Task: estimate the r2SCAN+rVV10 result for tetragonal Sn5SbTe4 (I4/m).
Answer: spectral position of the reflectivity minimum 530 nm and reflectance at the dip minimum 69 %

Q: What does r2SCAN give for hexagonal Zr2CAs (P63/mmc)?
A: The spectral position of the reflectivity minimum is 540 nm and the reflectance at the dip minimum is 39 %.